| Compound | Functional | Energy of formation [eV/atom] |
|---|---|---|
| thortveitite-type Sc₂Ge₂O₇ | r²SCAN+rVV10 | -2.81 |